Formula  Space group  Theory  Result
Ca4MgSn3 intermetallic  I4/mcm  r2SCAN+rVV10  mass per unit volume 3.98 g/cm³; signed distance to the hull of all other phases (positive above) 9 meV/atom; cohesion energy 3.36 eV per atom; Fermi-level density of states 0.84 per eV per atom
ordered CuBTe1.5Se0.5  C2  DFT (r2SCAN)  mass per unit volume 6.21 g/cm³; signed distance to the hull of all other phases (positive above) 172 meV/atom; cohesion energy 3.64 eV per atom
NiPdSn2 intermetallic  P2_1/m  DFT (r2SCAN)  mass per unit volume 9.17 g/cm³; signed distance to the hull of all other phases (positive above) 42 meV/atom; cohesion energy 4.13 eV per atom; Fermi-level density of states 0.38 per eV per atom
barium palladium arsenide (BaPdAs2)  Cmcm  DFT (r2SCAN)  mass per unit volume 6.92 g/cm³; signed distance to the hull of all other phases (positive above) -18 meV/atom; cohesion energy 3.89 eV per atom; Fermi-level density of states 0.30 per eV per atom